Simulation summary

Crystal; Space group; System; Theory; Remark; Result
Al3ZnCa3Ge2; P31m, no. 157; -; HSE; -; DOS near E_F (about ±0.4 eV) 0.262 states/eV per atom
Rb2TaF2Br4; C2/m; Te substituting for Br (site 2 of 2), 1 in 16; GGA-PBEsol; -; DOS near E_F (about ±0.4 eV) 0.266 states/eV per atom
Co8RuS8; I4/mmm, no. 139; point defect Te_S (4-fold site), 1-in-16 replacement; PET-OMat-S (machine-learned potential); -; energy of substitution 1.36 eV
GaInN2 (010); Pmc21, no. 26; film 11.6 angstroms in thickness; HSE; -; ionization potential 5.30 eV
Al2La8Ge (001); C2/m, no. 12; film 13.4 angstroms in thickness; HISS; -; DOS near E_F (about ±0.2 eV) 0.700 states/eV per atom
MoW2SiC4; P3m1, no. 156; neutral point defect V_C (next to 1 Mo and 3 Si), 32 atoms per supercell, pure elements as reference; GGA-PBEsol; -; defect formation enthalpy ΔH_f 1.61 eV
CrRbSe2; P-3m1, no. 164; -; HSEsol; -; largest local magnetic moment (spin contribution) 3.211 μB
ZnPt4Fe (110); P4/mmm, no. 123; film 7.7 angstroms in thickness; GGA-PBEsol; -; E_surf 2.25 J/m²
CuAg4; R-3m, no. 166; -; HSE12s; -; DOS near E_F (about ±0.2 eV) 0.232 states/eV per atom
GaPt2Zr2Sb (110); I-42d, no. 122; film 6.6 angstroms in thickness; HSEsol; doubtful: it includes the strain energy of another functional's geometry; E_surf 2.00 J/m²
GaInCu2Se2Te2 (100); C2, no. 5; film 11.8 angstroms in thickness; HSE; -; E_surf 0.58 J/m²
Pt4Ni3PdAu4Ga4; I4mm; -; PET-OMat-S (machine-learned potential); -; cell volume per atom 14.9 A^3/atom